r2SCAN meta-GGA gives hexagonal TaSi2 (uniaxial strain ε = -1.5% along [1-100]) a density of states within about 0.2 eV of the Fermi level of 0.337 states/eV per atom, an energy relative to the unstrained cell of 3.917 meV/atom and a uniaxial stress, positive in tension of -5.816 GPa. MACE-MPA-0 (machine-learned potential) predicts that the indium gallium sulfide InGaS3 (space group R32, rhombohedral) has a volume of 21 Å³ per atom. PET-OMat-S (machine-learned potential) predicts that the indium gallium thallium antimonide In2GaTlSb4 (space group Pm, monoclinic) has a bulk modulus of 37 GPa. revTPSS gives the yttrium copper oxide Y2CuO4 (space group I4/mmm, tetragonal) a density of states within about 0.2 eV of the Fermi level of 0.096 states/eV per atom. DFT (PBE) gives Ba3WS6 (space group Fm-3m) (at 3 GPa) (remark: doubtful: the gap is so narrow that the bands may be crossed or inverted) a computed band gap of 0.1 eV. DFT (PBE) predicts that the aluminum niobium oxide AlNbO4 (space group P-4m2, tetragonal) (under 5 GPa) has a change in volume of -2.730 %. rev-vdW-DF2 gives SnSiO4 (space group Cmmm, orthorhombic) (+4.5% [001]/[010] shear strain) a mean electron mass of 0.24 electron masses. MS2 gives hcp Cs (remark: doubtful) an energy relative to the bcc structure of -4.42 meV/atom. EAM (force field) gives intermetallic Co3Pd5Ni2 (space group P3m1, trigonal) (uniaxial strain ε = +3% along [11-20]) an energy relative to the unstrained cell of 4.890 meV/atom and a uniaxial stress, positive in tension of 3.675 GPa. HSE06 hybrid DFT predicts that HfGeO4 (space group P-4m2, tetragonal) (cell parameters taken from HfTiO4) has a computed smallest direct gap of 2.310 eV. HSE06 hybrid DFT predicts that Sn4Ge4Te9S3 (space group P1, triclinic) has a computed smallest direct gap of 0.976 eV. DFT (PBE) predicts that PbFCl-type BaFBr has a static permittivity of 10. r2SCAN+D3(BJ)-ATM gives BaCdOS (space group Cmcm) a mean electronic relative permittivity of 4.971 and a long-wavelength refractive index (mean over directions) of 2.230. DFT (PBEsol) predicts that a nanosheet of gallium selenide GaSe (remark: without LO-TO splitting) has a top optical phonon of 306 cm⁻¹. DFT (PBEsol) predicts that the lead tin hafnium oxide PbSnHf2O6 (space group P4/mmm, tetragonal) (under 6 GPa) has a volume of 13 Å³ per atom. SevenNet-l3i5 (machine-learned potential) gives Ru5GeSi4 (space group R-3m, rhombohedral) a bulk modulus of 264 GPa. PET-OMat-S (machine-learned potential) gives the magnesium mercury beryllium sulfide MgHgBe3S5 (space group R3m, rhombohedral) a volume of 18 Å³ per atom. PET-MAD-S 1.6 (machine-learned potential) gives SiGe (space group P-3m1, trigonal) a shear modulus (Hill average) of 49.98 GPa, a Young's modulus (Hill average) of 123.2 GPa, an elastic constant C11 of 148.6 GPa, an elastic constant C12 of 49.88 GPa, an elastic constant C13 of 30.16 GPa and an elastic constant C33 of 174.8 GPa. r2SCAN meta-GGA predicts that a sheet of TiSe2 (+1% biaxial strain in its plane) (remark: doubtful) has a work function of 5.4 eV. DFT (PBE) gives inverse Heusler Mn2CoAl (under biaxial strain of +2.4% in the (001) plane, other dimensions fixed) (remark: doubtful) a largest spin moment on one atom of 2.579 μB. DFT (PBE) predicts that intermetallic RhCo3 (space group Cmmm, orthorhombic) (+1.5% [001]/[010] shear strain) has a net moment of 1.4 μB per atom. PBE+U predicts that the barium niobium chromium oxide Ba3Nb2CrO9 (space group P-3m1, trigonal) has a volume of 14 Å³ per atom. GW (G0W0@PBE) gives MoAsF (space group R3m, rhombohedral) (uniaxial strain ε = +1.5% along [1-100]) a computed band gap of 1.5 eV. MACE-MPA-0 (machine-learned potential) predicts that PdCuIr4 (space group P4/mmm) has a shear modulus (Hill average) of 57.56 GPa, a Young's modulus (Hill average) of 157.6 GPa, an elastic constant C11 of 302.5 GPa, an elastic constant C12 of 248.3 GPa, an elastic constant C13 of 144.4 GPa and an elastic constant C33 of 212.6 GPa.